{"formula": "SiF₄* on NbSi₂(101̄2) (Si-terminated) with 5.2 Cl per nm² pre-adsorbed", "case": "1.53 nm² cell", "xc": "rev-vdW-DF2", "remark": "this method missed its lab check on clean surfaces", "adsorption energy ΔE_ads (exothermic negative) [eV]": -0.24, "change in adsorbate binding energy from the clean surface (positive = weakened, negative = strengthened) [eV]": -0.02}
{"formula": "AlN(0001), with three F for every four top Al atoms", "case": "surface Al atom (bonded to 3 N, and to S of the adsorbate; 1.7 Å below the adsorbate-free surface's top heavy atom) beside intact adsorbed H2S, coverage 1.00 per nm²", "xc": "r2SCAN+rVV10", "remark": "the slab has an unscreened polarization field; a bond of the surface opens", "shortest Al–N bond [Å]": 1.88, "largest bond length d(Al–N) [Å]": 1.90, "distance from surface Al to the bonded S atom of the adsorbate [Å]": 2.38}
{"formula": "hydroxylated α-Al₂O₃(0001) (15.3 bridging OH/nm²)", "case": "band of the bend of OH bonded to two Al and Ti (the 2nd highest in wavenumber of 4 such; one mode per cell) at the reacting site after the step O-SiMe3* + TiCl4 → O-TiCl3* + SiMe3Cl (earlier: SiMe3(NMe2) binds at O-H and loses NMe2 as HNMe2), 1.4 nm² cell", "xc": "r2SCAN+rVV10", "remark": "not checked against measurements; the product may have lower forms", "IIR per cell (E ⊥ surface) [km/mol]": 49}
{"formula": "germanium", "case": "complex of a Sb substitutional and a B substitutional (SbGe–BGe), at the measured lattice, charge 0, C3v symmetry, local vibrational mode: the 2nd highest of 2, mainly a stretch of Sb-B", "xc": "RPBE", "harmonic vibrational frequency (64-site supercell, single k-point) [1/cm]": 488}
{"formula": "3C-SiC", "sg": "F-43m", "case": "B on Si's site next to C on Si's site, 3C polytype, charge 0, Cs symmetry, local vibrational mode: the 4th highest of 6, mostly of atoms other than the defect's C and B, in a phonon gap", "xc": "r2SCAN", "squared amplitude of the normalised mass-weighted eigenvector on a C atom 1.65 Å from the defect B, 3rd largest of 3 such values": 0.04, "fractional contribution to the mode kinetic energy from a C atom in the neighbourhood of the defect": 0.02}
{"formula": "amorphous In-Zn oxide (In:Zn = 2:1)", "case": "O atom (neighbours In at 2.11 Å (which has 6 O), In at 2.11 Å (5 O), In at 2.20 Å (6 O)), defect-free, quenched sample 4, 1 eV broadening, energy scale calibrated to ZnO's measured peak", "xc": "r2SCAN with half a core hole", "remark": "such values missed their lab check; a learned potential made the glass", "photon energy at which the O K-edge absorption cross section first reaches 0.25 Mb [eV]": 531.41, "O K-edge absorption centroid position in the 528–548 eV window [eV]": 538.15, "oxygen K-edge absorption peak energy (1st of 2 peaks) [eV]": 533.6, "O K-edge absorption peak energy (2nd of 2 peaks) [eV]": 536.6}
{"formula": "α-quartz silicon(IV) oxide", "sg": "P3₂21", "case": "complex of an interstitial K atom and C replacing O (Kᵢ–C(O)), charge 0, spin 1/2, about C1 symmetry, nucleus: O with 2 Si at 1.61 Å, 2.74 Å from the atom with the most spin", "xc": "r2SCAN on HSE06 geometries", "CQ(¹⁷O) [MHz]": -4.97, "N↑ − N↓ in the atom's Voronoi cell [electrons]": 0.009}
{"formula": "binding of H₂O₂ to [Te(HO₂)(OH)₃] in water to give [Te(HO₂)₂(OH)₂(H₂O)]", "case": "ligand, in any protonation state: peroxide", "xc": "ωB97M-V/SMD//B3LYP-D4 with no outer waters", "remark": "not checked against measurements, and ωB97M-V/SMD's mean absolute error on binding constants is 9.3 log units", "base-10 logarithm of the equilibrium constant at 25 °C": -2.1, "ΔG° of reaction at 25 °C [kJ/mol]": 12.2}
{"formula": "single bismuth adatom at an A-type step, with its square microfacet, on Ru(0001)", "xc": "transition-state theory on RPBE with PBEsol's prefactor", "remark": "the same calculation in r2SCAN+rVV10 missed its lab check on barriers", "edge-diffusion jump rate per path along the base of the step at 25 °C [s⁻¹]": 130000, "edge-diffusion jump rate per path along the base of the step at 100 °C [s⁻¹]": 3.6e+06, "edge-diffusion jump rate per path along the base of the step at 250 °C [s⁻¹]": 1.6e+08, "edge-diffusion jump rate per path along the base of the step at 400 °C [s⁻¹]": 1.3e+09}
{"formula": "the aqueous cleavage of the Si-N bond of Si(NH2)2F-NHSiH3 (a cluster model of silicon nitride) by H3PO4", "case": "6 further explicit waters, etchant at 1 mol/L, associative path", "xc": "PBE0-D3(BJ)/SMD//B3LYP-D4", "remark": "this method missed its lab check; the change with temperature is unreliable; probably overstates the barrier, as another protonated group would leave first; ωB97M-V's Si-N barriers are far below those from measured etch rates", "base-10 logarithm of the per-bond Eyring rate in s⁻¹ at 160 °C and an etchant concentration of 1 mol L⁻¹": 8.3}
{"formula": "titanium disilicide", "sg": "Cmcm", "case": "Mo diffusion via vacancies, on Ti's site, paired with a vacancy of Ti, axes a < c < b", "xc": "r2SCAN", "remark": "not checked against measurements", "solute–vacancy binding enthalpy at 0 K (positive when the pair is bound) [eV]": 0.26}
{"formula": "splitting of the germanium model compound Ge(GeH₃)(OH)₂-GeH₃ at the Ge-Ge bond by the OH⁻ anion in water", "case": "no further explicit waters, etchant at 1 mol/L, associative path", "xc": "LC-ωPBE-D3(BJ)/SMD//B3LYP-D4", "remark": "this method missed its lab check; with so few waters the separated reactants lie too high, so the etchant seems too reactive", "ΔG of the product complex vs. separated reactants (25 °C) [kJ/mol]": -26.9}